First-principles data

ωB97X-D3(BJ) gives gaseous Cu(nacnac)(CNMe) (name: (N,N'-dimethyl-2,4-pentanediiminato)(methyl isocyanide)copper) a Hirshfeld charge on the Cu atom of 0.34 e, a Hirshfeld charge on the N,N'-dimethyl-2,4-pentanediiminato ligand of -0.41 e and a Hirshfeld charge on the methyl isocyanide ligand of 0.06 e.